{"compound": "TiN(111), with a full layer of NH in the places of the next N", "system": "F atom (bonded to Ti of the surface; accepting an H bond from N; one of 2 alike) of reacted F2 (split into 2 × F (on Ti)), coverage 1.08 per nm²", "method": "r2SCAN on r2SCAN+rVV10 geometries", "remark": "an idealized termination; other products may be lower", "Bader effective charge of fluorine in the ground state [e]": -0.70, "F Bader charge (core-hole state, incl. hole charge) [e]": 0.00, "screening electrons gained by the adsorbate with the core hole (Bader count, which overstates charge transfer)": 0.32, "range of initial-state F 1s core-level shifts among like atoms (max − min) [eV]": 0.17}
{"compound": "hydroxylated bixbyite In2O3(111), with 3.4 bridging OH per nm²", "system": "F atom (in C2F3O2; bonded to C; one of 3 alike) of the adsorbed product of the step OH* + CF3COOH → O2CCF3* + H2O, coverage 0.56 per nm²", "method": "r2SCAN on r2SCAN+rVV10 geometries", "remark": "the product may have lower forms", "Bader effective charge of fluorine in the ground state [e]": -0.67, "F Bader charge (core-hole state, incl. hole charge) [e]": 0.07, "screening electrons gained by the adsorbate with the core hole (Bader count, which overstates charge transfer)": 0.11, "range of initial-state F 1s core-level shifts among like atoms (max − min) [eV]": 0.10}